Relaxed structures from a DFT study of these cases:
- a Ge dangling bond (backed by two Si and one Ge) with N in place of the Ge near the interface of SiO2 on relaxed Si0.5Ge0.5(001)
- a Ge dangling bond (backed by two Si and one Ge) near the interface of SiO2 on relaxed Si0.5Ge0.5(001)

They can include metastable forms and reference structures, such as a clean host or a free molecule. Learned potentials proposed many of the starting structures, and made any amorphous part.

A periodic cell (Ge46H3NO72Si89), relaxed in HSE06:
211
Lattice="11.1006 0 0 0 11.1006 0 0.0499 0.6202 30.3851" pbc="T T T"
O 10.444 5.378 0.283
O 11.002 0.329 0.391
O 5.379 9.196 0.388
O 3.539 10.954 0.427
Ge 6.623 1.192 0.521
Si 4.553 4.909 0.653
Si 0.988 1.467 0.823
Si 6.552 6.331 0.795
N 1.359 7.002 0.761
Si 9.975 10.227 0.796
Si 9.42 4.346 0.973
Si 2.522 5.979 1.677
Si 5.793 8.331 1.72
Si 2.728 0.296 1.81
Ge 0.225 8.344 1.815
Ge 5.521 2.989 1.877
Si 8.229 0.127 2.03
Ge 10.924 2.971 2.139
Si 8.12 5.611 2.353
Ge 4.09 7.202 3.124
Si 1.396 4.426 3.226
Si 1.56 9.805 3.223
Ge 4.105 1.589 3.28
Ge 9.71 7.129 3.31
Si 6.946 9.742 3.291
Ge 9.559 1.508 3.473
Si 6.846 4.136 3.546
Si 2.731 3.013 4.635
Ge 11.107 11.125 4.631
Ge 5.514 11.186 4.633
Ge 5.395 5.668 4.656
Ge 11.086 5.683 4.706
Si 2.838 8.515 4.703
Si 8.35 8.505 4.717
Si 8.271 2.889 4.902
Ge 1.399 1.53 6.008
Ge 6.933 7.052 6.025
Si 4.051 4.321 6.105
Si 9.685 4.318 6.129
Ge 1.421 7.103 6.072
Si 9.699 9.842 6.111
Si 4.142 9.876 6.098
Ge 6.901 1.441 6.158
Si 2.761 11.238 7.448
Ge 11.107 2.928 7.462
Ge 5.505 2.951 7.474
Si 2.728 5.678 7.492
Si 8.291 5.669 7.467
Ge 5.566 8.506 7.453
Ge 11.111 8.498 7.499
Si 8.331 11.184 7.505
Ge 4.131 7.091 8.842
Ge 4.102 1.537 8.874
Ge 9.692 1.525 8.867
Si 1.396 4.298 8.87
Si 6.953 4.303 8.862
Ge 9.657 7.079 8.864
Si 6.967 9.844 8.876
Si 1.426 9.878 8.873
Si 8.338 2.951 10.238
Ge 11.071 5.644 10.247
Ge 5.541 5.679 10.242
Si 2.79 8.503 10.248
Si 2.768 2.965 10.259
Si 8.304 8.496 10.256
Ge 0.021 11.234 10.278
Ge 5.563 11.234 10.252
Si 4.131 4.324 11.634
Ge 1.418 7.055 11.62
Si 4.16 9.861 11.633
Si 9.673 9.855 11.61
Ge 1.441 1.573 11.685
Ge 6.992 1.564 11.654
Si 9.678 4.291 11.657
Ge 6.945 7.093 11.658
Ge 5.591 3.036 13.023
Si 2.762 5.635 13.044
Si 8.314 5.665 13.009
Ge 11.064 8.467 12.96
Si 2.845 11.239 13.015
Si 8.363 11.227 13.02
Ge 11.12 2.994 13.089
Ge 5.531 8.507 13.073
Si 1.389 9.857 14.253
Ge 4.264 1.563 14.4
Ge 9.701 1.553 14.442
Ge 9.703 7.009 14.399
Ge 4.06 7.077 14.444
Si 7.032 9.852 14.401
Si 1.444 4.319 14.535
Si 6.941 4.433 14.471
Si 2.611 8.501 15.722
Ge 0.09 11.205 15.747
Si 2.819 2.855 15.845
Si 8.325 3.021 15.764
Si 8.401 8.488 15.765
Ge 5.737 11.255 15.814
Ge 0.054 5.75 15.943
Ge 5.537 5.837 15.916
Ge 3.761 10.241 16.827
Si 2.026 0.837 16.94
Si 10.205 9.43 16.982
Si 0.828 7.75 17.121
Si 7.172 1.584 17.176
Si 4.239 4.24 17.158
Si 6.965 7.334 17.241
Ge 9.828 4.14 17.272
H 10.812 3.06 17.743
O 8.394 0.987 18.126
O 7.681 6.222 18.172
O 3.325 5.075 18.279
O 6.39 8.462 18.301
H 3.937 9.853 18.291
Si 5.486 2.641 18.371
O 9.838 9.92 18.519
O 1.858 0.729 18.603
O 4.37 1.49 18.727
O 1.046 7.604 18.77
Si 8.801 5.425 19.01
Si 8.933 11.048 19.244
O 0.914 5.094 19.385
Si 2.954 1.514 19.505
Si 2.421 4.559 19.518
O 2.336 2.982 19.552
O 9.859 6.509 19.602
O 5.979 3.215 19.804
Si 0.358 6.555 19.798
Si 6.561 9.11 19.778
O 7.603 10.337 19.834
O 8.06 4.729 20.272
O 5.118 9.643 20.317
O 9.81 0.708 20.397
Si 6.623 4.254 20.838
O 3.016 5.009 20.937
O 7.075 7.997 20.85
O 3.246 1.023 20.999
O 5.584 5.48 21.014
O 3.835 7.47 21.018
O 0.738 6.806 21.341
Si 4.142 5.971 21.534
Si 4.3 8.93 21.529
Si 10.464 11.494 21.86
O 0.974 0.476 22.01
O 3.021 9.773 22.019
O 10.108 9.947 22.1
O 6.85 3.482 22.223
Si 2.557 11.321 22.21
Si 6.859 8.048 22.459
O 5.381 8.679 22.73
Si 0.414 6.681 22.915
O 9.828 1.347 23.001
O 4.048 5.912 23.14
O 7.058 6.577 23.072
O 10.236 7.606 23.175
O 7.937 9.005 23.154
Si 9.536 9.03 23.274
O 11.009 5.244 23.466
O 3.102 0.7 23.652
O 1.752 7.07 23.748
Si 6.524 3.133 23.757
O 5.179 2.265 23.876
O 7.712 2.218 24.319
Si 9.285 1.931 24.415
Si 3.099 6.404 24.358
O 6.393 4.526 24.577
Si 7.173 5.946 24.559
Si 4.058 1.469 24.711
O 9.87 9.569 24.719
O 10.038 3.295 24.81
Si 10.167 4.898 24.813
O 8.725 5.634 24.864
O 3.899 7.485 25.249
O 2.762 5.122 25.265
O 3.152 2.546 25.493
O 9.486 0.877 25.622
O 6.507 7.033 25.571
O 4.742 11.597 25.82
Si 10.156 10.547 25.92
O 0.657 10.712 26.044
O 10.98 5.387 26.128
Si 3.209 3.951 26.269
Si 5.153 7.639 26.265
O 5.233 9.192 26.715
O 4.667 4.218 26.906
Si 4.519 10.601 27.09
O 9.594 9.825 27.257
O 2.925 10.448 27.284
Si 1.442 11.024 27.419
O 2.229 3.909 27.531
O 4.92 6.753 27.596
O 1.296 1.499 27.676
Si 10.772 5.29 27.731
Si 5.22 5.223 28.038
O 9.262 5.807 28.031
O 6.801 4.893 28.123
O 10.895 3.726 28.195
Si 1.22 2.958 28.33
O 0.778 6.194 28.548
O 5.055 11.172 28.524
O 0.695 10.245 28.618
Si 10.292 9.64 28.699
Si 8.003 5.52 28.995
O 10.483 8.175 29.304
O 4.501 5.015 29.47
H 7.393 2.318 29.661
O 7.399 6.862 29.709
O 9.353 10.417 29.757
O 1.631 2.832 29.88
Si 0.349 7.023 29.902
O 8.48 4.459 30.141
Si 5.059 11.272 30.162

A periodic cell (Ge46H3NO72Si89, charge -1, net moment 1 μB), relaxed in HSE06:
211
Lattice="11.1006 0 0 0 11.1006 0 0.0499 0.6202 30.3851" pbc="T T T"
O 10.458 5.508 0.264
O 10.877 0.38 0.385
N 1.779 6.652 0.429
O 5.383 9.192 0.399
O 3.515 10.929 0.448
Ge 6.587 1.194 0.534
Si 4.666 4.827 0.674
Si 0.927 1.461 0.781
Si 6.597 6.32 0.782
Si 9.874 10.271 0.848
Si 9.502 4.43 0.959
Si 2.674 5.837 1.568
Si 5.793 8.311 1.725
Si 2.669 0.303 1.801
Ge 5.562 2.965 1.916
Ge 0.027 8.535 1.931
Si 8.16 0.168 2.043
Ge 10.957 3.01 2.128
Si 8.154 5.634 2.358
Ge 4.075 7.175 3.101
Si 1.448 4.437 3.216
Ge 4.067 1.599 3.273
Si 6.922 9.747 3.302
Si 1.491 9.867 3.267
Ge 9.552 1.551 3.448
Ge 9.666 7.18 3.377
Si 6.872 4.162 3.558
Ge 5.479 11.192 4.629
Ge 11.092 0.099 4.667
Si 2.722 3.025 4.66
Ge 5.4 5.695 4.654
Ge 11.105 5.706 4.682
Si 2.821 8.53 4.668
Si 8.303 8.531 4.774
Si 8.285 2.915 4.912
Ge 6.891 1.456 6.142
Ge 1.384 1.573 6.053
Si 4.058 4.341 6.105
Si 9.697 4.354 6.128
Ge 1.421 7.124 6.065
Ge 6.901 7.073 6.064
Si 4.11 9.884 6.094
Si 9.686 9.881 6.122
Si 2.745 0.151 7.459
Ge 5.506 2.966 7.474
Ge 11.1 2.975 7.49
Si 2.725 5.697 7.492
Si 8.289 5.692 7.473
Ge 5.532 8.529 7.471
Ge 11.106 8.52 7.493
Si 8.312 11.21 7.514
Ge 4.097 1.554 8.875
Ge 9.678 1.553 8.873
Si 1.393 4.332 8.889
Si 6.951 4.318 8.865
Ge 4.111 7.11 8.859
Ge 9.653 7.103 8.867
Si 1.414 9.893 8.882
Si 6.949 9.865 8.883
Ge 5.532 5.693 10.243
Si 2.763 2.983 10.264
Si 8.328 2.97 10.251
Ge 11.063 5.674 10.261
Si 2.773 8.52 10.265
Si 8.293 8.516 10.259
Ge 5.55 11.253 10.262
Ge 11.107 11.253 10.28
Si 4.124 4.34 11.641
Ge 1.405 7.076 11.639
Si 4.149 9.879 11.642
Si 9.659 9.875 11.616
Ge 1.431 1.589 11.687
Ge 6.981 1.581 11.664
Si 9.67 4.311 11.665
Ge 6.936 7.106 11.66
Ge 5.58 3.05 13.033
Si 8.301 5.678 13.018
Ge 11.049 8.488 12.97
Si 8.35 11.243 13.028
Si 2.832 11.257 13.024
Ge 11.112 3.009 13.094
Si 2.753 5.649 13.053
Ge 5.521 8.519 13.075
Si 1.376 9.876 14.261
Ge 4.252 1.58 14.412
Ge 9.692 1.569 14.448
Ge 9.691 7.024 14.403
Si 7.02 9.862 14.405
Si 1.436 4.33 14.543
Si 6.93 4.442 14.484
Ge 4.051 7.09 14.45
Si 2.6 8.515 15.725
Si 8.314 3.028 15.777
Si 8.387 8.497 15.768
Ge 0.076 11.22 15.757
Ge 5.725 11.263 15.82
Si 2.808 2.869 15.862
Ge 0.043 5.762 15.945
Ge 5.52 5.844 15.926
Ge 3.746 10.254 16.835
Si 2.012 0.85 16.951
Si 10.191 9.437 16.982
Si 0.816 7.761 17.119
Si 7.163 1.583 17.186
Si 4.227 4.251 17.182
Si 6.952 7.338 17.239
Ge 9.818 4.155 17.279
H 10.803 3.079 17.758
O 8.377 0.988 18.151
O 7.669 6.236 18.183
O 3.313 5.074 18.314
O 6.365 8.469 18.29
H 3.918 9.866 18.299
Si 5.479 2.643 18.379
O 9.824 9.916 18.523
O 1.841 0.739 18.616
O 4.348 1.508 18.739
O 1.036 7.619 18.768
Si 8.793 5.44 19.015
Si 8.918 11.037 19.256
O 0.901 5.116 19.419
Si 2.934 1.522 19.522
O 2.306 2.986 19.587
Si 2.402 4.564 19.551
O 9.847 6.53 19.608
O 6.003 3.186 19.812
Si 0.345 6.585 19.808
Si 6.538 9.101 19.772
O 7.589 10.32 19.842
O 8.059 4.735 20.277
O 5.1 9.641 20.313
O 9.798 0.675 20.42
Si 6.632 4.234 20.847
O 7.039 7.971 20.83
O 3.236 1.017 21.009
O 2.994 5.01 20.972
O 5.57 5.441 21.01
O 3.843 7.455 21.015
O 0.717 6.877 21.344
Si 4.144 5.959 21.546
Si 4.29 8.921 21.527
Si 10.461 11.455 21.879
O 0.969 0.467 22.02
O 3.007 9.759 22.013
O 10.136 9.902 22.122
O 6.88 3.458 22.226
Si 2.552 11.309 22.22
Si 6.842 8.025 22.443
O 5.376 8.68 22.724
Si 0.428 6.692 22.922
O 9.804 1.28 23.025
O 7.022 6.552 23.052
O 7.939 8.968 23.116
O 4.075 5.917 23.151
O 10.27 7.614 23.276
Si 9.528 9.019 23.308
O 11.01 5.232 23.393
O 3.107 0.674 23.66
O 1.777 7.049 23.745
O 5.208 2.201 23.846
Si 6.535 3.097 23.758
O 7.723 2.199 24.346
Si 9.296 1.901 24.437
Si 3.121 6.395 24.373
Si 7.155 5.914 24.537
O 6.369 4.496 24.561
Si 4.08 1.44 24.712
O 10.064 3.274 24.739
Si 10.166 4.877 24.741
O 8.71 5.583 24.785
O 9.752 9.609 24.751
O 2.789 5.108 25.264
O 3.916 7.475 25.267
O 3.201 2.552 25.465
O 6.515 7.004 25.559
O 9.523 0.897 25.677
O 4.751 11.568 25.827
O 10.968 5.379 26.043
Si 10.146 10.536 25.966
O 0.658 10.638 26.025
Si 3.247 3.941 26.271
Si 5.174 7.612 26.285
O 5.263 9.168 26.726
O 4.707 4.202 26.902
Si 4.521 10.567 27.098
O 2.926 10.383 27.245
O 9.624 9.826 27.314
Si 1.463 11.017 27.379
O 1.39 1.509 27.515
O 2.267 3.899 27.525
Si 10.757 5.228 27.647
O 4.957 6.719 27.608
O 10.872 3.638 28.032
O 9.261 5.768 27.964
O 6.838 4.863 28.138
Si 5.258 5.187 28.057
Si 1.216 2.926 28.244
O 0.783 6.042 28.46
O 5.024 11.152 28.535
O 0.699 10.401 28.646
Si 10.375 9.626 28.744
Si 8.046 5.515 28.99
O 10.76 8.157 29.183
O 4.558 4.948 29.484
H 7.372 2.341 29.691
O 7.447 6.866 29.691
O 1.559 2.77 29.805
Si 0.545 6.941 29.827
O 9.367 10.286 29.819
O 8.559 4.484 30.147
Si 5.033 11.259 30.18

A periodic cell (Ge46H3NO72Si89, charge -2), relaxed in HSE06:
211
Lattice="11.1006 0 0 0 11.1006 0 0.0499 0.6202 30.3851" pbc="T T T"
O 10.515 5.545 0.221
N 2.002 6.401 0.2
O 10.844 0.351 0.427
O 5.396 9.177 0.387
O 3.524 10.914 0.479
Ge 6.615 1.165 0.551
Si 4.738 4.794 0.699
Si 0.906 1.427 0.767
Si 6.637 6.319 0.79
Si 9.559 4.482 0.949
Si 9.942 10.168 0.95
Si 2.737 5.771 1.522
Si 5.791 8.307 1.729
Si 2.652 0.299 1.819
Ge 0.202 8.417 1.833
Ge 5.613 2.944 1.936
Si 8.187 0.125 2.042
Ge 10.975 3.018 2.111
Si 8.219 5.684 2.366
Ge 4.038 7.199 3.083
Si 1.447 4.459 3.21
Ge 4.057 1.62 3.27
Si 6.907 9.757 3.316
Si 1.415 9.885 3.277
Ge 9.545 1.569 3.433
Ge 9.703 7.294 3.357
Si 6.907 4.205 3.545
Ge 5.46 0.106 4.63
Ge 5.4 5.728 4.631
Ge 11.092 0.145 4.682
Si 2.717 3.051 4.664
Ge 11.083 5.749 4.658
Si 2.797 8.578 4.658
Si 8.293 8.546 4.788
Si 8.291 2.943 4.908
Ge 6.887 1.479 6.129
Ge 1.373 1.608 6.07
Si 4.064 4.371 6.093
Si 9.701 4.385 6.123
Ge 1.419 7.144 6.052
Ge 6.89 7.098 6.069
Si 4.094 9.904 6.1
Si 9.674 9.916 6.122
Si 2.735 0.177 7.465
Ge 5.504 2.989 7.465
Ge 11.098 3.015 7.5
Si 2.723 5.723 7.486
Si 8.281 5.713 7.471
Ge 11.101 8.544 7.481
Ge 5.519 8.552 7.475
Si 8.303 11.236 7.517
Ge 4.092 1.581 8.872
Ge 9.671 1.582 8.872
Si 6.946 4.338 8.865
Si 1.391 4.364 8.895
Ge 4.1 7.135 8.862
Ge 9.647 7.129 8.861
Si 1.404 9.912 8.883
Si 6.939 9.888 8.886
Ge 5.523 5.713 10.242
Si 2.758 3.007 10.266
Si 8.321 2.992 10.256
Ge 11.056 5.703 10.263
Si 2.761 8.542 10.271
Si 8.285 8.537 10.259
Ge 5.54 11.276 10.264
Ge 11.096 11.274 10.279
Si 4.118 4.361 11.646
Ge 1.397 7.098 11.646
Si 4.14 9.901 11.646
Si 9.651 9.896 11.618
Ge 1.425 1.608 11.686
Ge 6.973 1.6 11.667
Si 9.664 4.333 11.668
Ge 6.93 7.123 11.66
Ge 5.572 3.067 13.037
Si 8.291 5.693 13.024
Ge 11.04 8.51 12.974
Si 2.822 11.276 13.03
Si 8.341 11.261 13.033
Ge 11.105 3.027 13.096
Si 2.743 5.668 13.058
Ge 5.512 8.535 13.075
Si 1.366 9.894 14.267
Ge 4.244 1.598 14.42
Ge 9.684 7.04 14.404
Si 7.01 9.876 14.407
Ge 9.684 1.585 14.451
Si 1.43 4.345 14.548
Si 6.92 4.452 14.492
Ge 4.043 7.108 14.454
Si 2.59 8.53 15.731
Si 8.305 3.035 15.788
Si 8.375 8.508 15.77
Ge 0.065 11.235 15.765
Ge 5.716 11.274 15.825
Si 2.799 2.885 15.874
Ge 0.034 5.776 15.947
Ge 5.505 5.853 15.931
Ge 3.734 10.27 16.842
Si 1.999 0.864 16.959
Si 10.18 9.447 16.982
Si 0.806 7.773 17.122
Si 7.154 1.586 17.195
Si 4.215 4.264 17.201
Si 6.939 7.343 17.234
Ge 9.809 4.17 17.283
H 10.795 3.1 17.775
O 8.356 0.992 18.181
O 7.656 6.249 18.19
O 3.301 5.073 18.346
O 6.34 8.473 18.282
H 3.904 9.885 18.307
Si 5.471 2.649 18.385
O 9.809 9.916 18.527
O 1.824 0.75 18.625
O 4.326 1.528 18.747
O 1.023 7.633 18.775
Si 8.782 5.453 19.019
Si 8.9 11.025 19.271
Si 2.916 1.53 19.534
O 0.886 5.135 19.451
O 2.278 2.99 19.619
Si 2.383 4.568 19.579
O 9.831 6.546 19.616
O 6.017 3.165 19.822
Si 0.33 6.608 19.821
Si 6.515 9.089 19.768
O 7.574 10.3 19.853
O 8.051 4.745 20.282
O 5.079 9.633 20.312
O 9.782 0.638 20.448
O 7.003 7.944 20.815
Si 6.635 4.219 20.856
O 3.23 1.01 21.014
O 2.971 5.009 21.004
O 5.552 5.407 21.018
O 3.841 7.441 21.03
O 0.688 6.929 21.355
Si 4.279 8.913 21.532
Si 4.138 5.944 21.567
Si 10.458 11.43 21.904
O 0.966 0.472 22.025
O 2.994 9.749 22.014
O 6.903 3.441 22.231
O 10.171 9.876 22.178
Si 2.547 11.302 22.227
Si 6.828 8.006 22.431
O 5.373 8.682 22.724
Si 0.427 6.698 22.934
O 9.785 1.244 23.044
O 6.992 6.533 23.041
O 7.944 8.938 23.075
O 4.085 5.907 23.17
O 10.993 5.226 23.342
O 10.294 7.621 23.367
Si 9.518 9.009 23.355
O 3.107 0.658 23.666
O 1.786 7.026 23.746
O 5.226 2.154 23.821
Si 6.541 3.072 23.76
O 7.726 2.187 24.373
Si 3.126 6.382 24.393
Si 9.299 1.881 24.457
Si 7.131 5.89 24.527
O 6.343 4.473 24.552
Si 4.095 1.421 24.711
O 10.075 3.259 24.697
Si 10.153 4.861 24.693
O 8.687 5.546 24.736
O 9.627 9.615 24.804
O 2.794 5.099 25.284
O 3.917 7.467 25.281
O 3.239 2.559 25.442
O 6.509 6.985 25.551
O 9.546 0.902 25.711
O 4.759 11.553 25.829
O 10.951 5.374 25.985
Si 10.117 10.516 26.012
O 0.634 10.556 26.017
Si 3.267 3.928 26.285
Si 5.178 7.598 26.301
O 5.271 9.155 26.731
O 4.723 4.196 26.913
Si 4.517 10.551 27.106
O 2.921 10.355 27.208
Si 1.458 10.993 27.349
O 1.393 1.492 27.401
O 9.621 9.839 27.379
O 2.283 3.853 27.528
Si 10.74 5.186 27.587
O 4.972 6.703 27.619
O 10.854 3.584 27.929
O 9.259 5.748 27.924
O 6.861 4.855 28.14
Si 5.279 5.172 28.078
Si 1.194 2.879 28.189
O 0.792 5.952 28.381
O 4.997 11.144 28.541
O 0.706 10.464 28.656
Si 10.43 9.6 28.786
Si 8.068 5.519 28.987
O 10.936 8.127 29.058
O 4.602 4.915 29.506
H 7.374 2.333 29.7
O 1.498 2.688 29.748
Si 0.652 6.876 29.745
O 7.47 6.874 29.679
O 9.427 10.164 29.908
O 8.607 4.512 30.148
Si 5.033 11.252 30.196

A periodic cell (Ge46H3NO72Si89, charge +1, net moment 1 μB), relaxed in HSE06:
211
Lattice="11.1006 0 0 0 11.1006 0 0.0499 0.6202 30.3851" pbc="T T T"
O 10.467 5.361 0.284
O 11.009 0.335 0.392
O 5.379 9.197 0.387
O 3.541 10.956 0.425
Ge 6.622 1.192 0.506
Si 4.55 4.905 0.639
N 1.354 7.009 0.75
Si 0.989 1.478 0.823
Si 6.553 6.327 0.785
Si 9.975 10.234 0.775
Si 9.424 4.343 0.956
Si 2.518 5.984 1.66
Si 5.795 8.334 1.715
Si 2.735 0.298 1.806
Ge 0.229 8.347 1.793
Ge 5.523 2.99 1.865
Si 8.228 0.132 2.016
Ge 10.916 2.973 2.151
Si 8.127 5.614 2.346
Ge 4.082 7.209 3.107
Si 1.396 4.431 3.213
Si 1.558 9.805 3.205
Ge 4.109 1.596 3.272
Ge 9.715 7.133 3.292
Si 6.952 9.745 3.28
Ge 9.552 1.507 3.469
Si 6.848 4.139 3.53
Si 2.731 3.018 4.63
Ge 5.39 5.683 4.643
Ge 0.012 11.123 4.627
Ge 5.519 11.189 4.629
Ge 11.087 5.689 4.702
Si 2.837 8.519 4.699
Si 8.349 8.505 4.713
Si 8.265 2.895 4.905
Ge 1.401 1.532 5.998
Ge 6.933 7.053 6.014
Si 4.056 4.326 6.09
Si 9.687 4.322 6.118
Ge 1.424 7.107 6.062
Si 9.702 9.842 6.1
Si 4.144 9.879 6.085
Ge 6.901 1.441 6.155
Ge 11.11 2.931 7.463
Ge 5.502 2.957 7.478
Si 2.734 5.684 7.495
Si 8.291 5.674 7.469
Ge 0.012 8.5 7.503
Ge 5.565 8.506 7.456
Si 2.764 11.24 7.451
Si 8.335 11.184 7.508
Ge 4.134 7.093 8.84
Ge 4.105 1.537 8.873
Ge 9.695 1.527 8.862
Si 1.402 4.3 8.863
Si 6.955 4.304 8.857
Ge 9.661 7.08 8.86
Si 6.969 9.843 8.871
Si 1.43 9.878 8.867
Si 8.34 2.952 10.244
Si 2.769 2.966 10.267
Ge 11.077 5.647 10.254
Ge 5.544 5.681 10.254
Si 2.791 8.505 10.259
Si 8.305 8.496 10.264
Ge 0.025 11.236 10.284
Ge 5.566 11.234 10.26
Si 4.133 4.324 11.636
Ge 1.423 7.054 11.624
Si 4.165 9.86 11.635
Si 9.678 9.855 11.61
Ge 1.444 1.571 11.688
Ge 6.996 1.564 11.657
Si 9.682 4.292 11.657
Ge 6.949 7.095 11.663
Ge 5.594 3.035 13.033
Si 8.32 5.665 13.018
Ge 11.065 8.466 12.973
Si 2.849 11.239 13.023
Si 8.368 11.227 13.029
Ge 11.121 2.994 13.099
Si 2.766 5.634 13.057
Ge 5.532 8.506 13.085
Si 1.396 9.855 14.257
Ge 4.267 1.56 14.406
Ge 9.706 7.007 14.409
Si 7.038 9.85 14.406
Ge 9.705 1.551 14.451
Si 1.446 4.317 14.543
Si 6.946 4.434 14.478
Ge 4.064 7.075 14.454
Si 2.615 8.501 15.731
Si 8.33 3.023 15.772
Si 8.402 8.486 15.775
Ge 0.094 11.2 15.753
Ge 5.74 11.253 15.82
Si 2.823 2.851 15.851
Ge 5.542 5.835 15.927
Ge 0.055 5.746 15.956
Ge 3.766 10.239 16.837
Si 2.03 0.834 16.947
Si 10.206 9.428 16.991
Si 0.831 7.75 17.13
Si 7.174 1.584 17.18
Si 4.242 4.237 17.165
Ge 9.833 4.134 17.288
Si 6.968 7.333 17.257
H 10.82 3.051 17.742
O 8.403 0.985 18.112
O 7.687 6.208 18.167
O 3.323 5.082 18.268
O 6.398 8.456 18.317
H 3.948 9.848 18.298
Si 5.485 2.634 18.383
O 9.837 9.919 18.521
O 1.858 0.725 18.605
O 4.37 1.482 18.735
O 1.049 7.606 18.773
Si 8.803 5.423 19.023
Si 8.934 11.053 19.244
O 0.913 5.096 19.372
Si 2.95 1.514 19.512
O 2.339 2.985 19.531
Si 2.421 4.562 19.512
O 9.862 6.513 19.599
O 5.988 3.213 19.805
Si 0.36 6.554 19.801
Si 6.565 9.116 19.793
O 7.597 10.352 19.826
O 8.061 4.729 20.282
O 5.119 9.644 20.321
O 9.811 0.721 20.388
Si 6.622 4.255 20.846
O 3.017 5.009 20.928
O 7.091 8.018 20.872
O 3.225 1.031 21.008
O 5.583 5.482 21.007
O 3.837 7.471 21.018
O 0.746 6.794 21.341
Si 4.141 5.971 21.532
Si 4.298 8.931 21.534
Si 10.448 11.487 21.857
O 0.957 0.45 22.015
O 3.017 9.772 22.017
O 10.059 9.944 22.072
O 6.84 3.482 22.229
Si 2.542 11.315 22.215
Si 6.857 8.054 22.481
O 5.378 8.685 22.737
Si 0.409 6.674 22.914
O 9.816 1.341 22.998
O 4.041 5.908 23.138
O 7.041 6.572 23.075
O 10.226 7.599 23.152
O 7.931 8.994 23.207
Si 9.534 9.025 23.269
O 11.002 5.236 23.462
O 3.086 0.697 23.656
Si 6.511 3.128 23.763
O 1.742 7.065 23.752
O 5.16 2.271 23.88
O 7.695 2.203 24.317
Si 9.269 1.922 24.411
Si 3.092 6.4 24.356
O 6.392 4.521 24.586
Si 7.167 5.942 24.562
Si 4.043 1.466 24.712
O 9.939 9.574 24.694
O 10.018 3.287 24.809
Si 10.157 4.89 24.806
O 8.721 5.637 24.863
O 3.893 7.479 25.249
O 2.757 5.115 25.262
O 3.135 2.534 25.505
O 9.47 0.865 25.617
O 6.503 7.027 25.578
O 4.732 11.591 25.817
Si 10.168 10.548 25.909
O 10.976 5.375 26.121
O 0.662 10.745 26.06
Si 3.202 3.946 26.265
Si 5.147 7.634 26.263
O 5.229 9.186 26.718
O 4.661 4.209 26.902
Si 4.516 10.597 27.085
O 9.602 9.806 27.239
O 2.926 10.445 27.306
Si 1.445 11.026 27.439
O 2.227 3.916 27.535
O 4.912 6.749 27.597
O 1.306 1.496 27.731
Si 10.771 5.29 27.72
Si 5.213 5.219 28.027
O 9.263 5.811 28.029
O 6.796 4.89 28.121
O 10.895 3.733 28.208
Si 1.222 2.97 28.342
O 0.772 6.208 28.532
O 5.062 11.172 28.519
O 0.692 10.226 28.623
Si 10.286 9.632 28.685
Si 7.999 5.522 28.981
O 10.456 8.174 29.321
O 4.498 5.008 29.465
H 7.394 2.328 29.653
O 7.399 6.863 29.704
O 9.352 10.428 29.739
O 1.63 2.868 29.901
Si 0.343 7.025 29.887
O 8.475 4.463 30.136
Si 5.059 11.27 30.15
